Calculated properties

## adsorbed W monomer on Si(100)-(2×1) with one H at each end of every surface dimer, adsorbate–surface reactions permitted
HSE06+D3(BJ)//r²SCAN+rVV10 results
remark: the same calculation in r2SCAN+rVV10 missed its lab check; an atom lies within the surface; it reacts with the surface, and a lower structure may well be missing
binding energy relative to the free atom (positive = bound): 3.92 eV

## single palladium atom supported on bare m-HfO$_{2}$(-111), unreacted with the surface
HSE06+D3(BJ)//r²SCAN+rVV10 results
remark: the same calculation in r2SCAN+rVV10 missed its lab check
binding energy relative to the free atom (positive = bound): 1.91 eV

## a single Pt adatom on bare ZrN(100), unreacted with the surface
r²SCAN+rVV10 results
remark: this method missed its lab check
binding energy relative to the free atom (positive = bound): 5.31 eV

## lone gold adatom on otherwise adsorbate-free β-Si$_{3}$N$_{4}$(0001), unreacted with the surface
rev-vdW-DF2 results
remark: the same calculation in r2SCAN+rVV10 missed its lab check; the surface is metastable, as it has a lower form
binding energy relative to the free atom (positive = bound): 2.47 eV